the gas-phase dissociative ionization e⁻ + Co(CO)2(NO)(CNMe) → Co(CO)2(CNMe)⁺ + NO + 2 e⁻, CNMe: methyl isocyanide; B2GP-PLYP-D3(BJ)//ωB97X-D3(BJ) (remark: not checked against measurements); thermodynamic threshold energy at 0 K: 7.78 eV
polar dissociation of an isolated AuCl(CO) molecule to Au(CO)⁺ and Cl⁻ by electron impact; B2GP-PLYP-D3(BJ)//ωB97X-D3(BJ) (remark: not checked against measurements); thermodynamic threshold energy at 0 K: 8.69 eV
gas-phase dissociative ionization e⁻ + AlMeEt → AlMe⁺ + C2H5 + 2 e⁻; r2SCAN-D4//ωB97X-D3(BJ) (remark: not checked against measurements); thermodynamic threshold energy at 0 K: 9.28 eV
gas-phase dissociative ionization e⁻ + Sn(iPr)(NMe2)2 → Sn(iPr)(NMe2) + NMe2⁺ + 2 e⁻; PBE0-D3(BJ)//ωB97X-D3(BJ) (remark: not checked against measurements; a ground state's spin is unsure; the ion is taken intact, though it has a lower isomer); thermodynamic threshold energy at 0 K: 9.78 eV
gas-phase dissociative electron attachment e⁻ + S(OMe)2 → S(OMe) + OCH3⁻; CCSD(T)//ωB97X-D3(BJ) (remark: not checked against measurements); thermodynamic threshold energy at 0 K: 1.21 eV
gas-phase dissociative electron attachment e⁻ + Ge(OEt) → Ge⁻ + OEt; B2GP-PLYP-D3(BJ)//ωB97X-D3(BJ) (remark: not checked against measurements; a structure keeps a stray imaginary mode); thermodynamic threshold energy at 0 K: 2.59 eV
the gas-phase dissociative electron attachment e⁻ + GeMe2(iPr) → GeMe2⁻ + iPr; ωB97M-V//ωB97X-D3(BJ) (remark: not checked against measurements); thermodynamic threshold energy at 0 K: 1.24 eV
polar dissociation of an isolated SiOFBr molecule to SiFBr⁺ and O⁻ by electron impact; ωB97M-V//ωB97X-D3(BJ) (remark: not checked against measurements); thermodynamic threshold energy at 0 K: 13.69 eV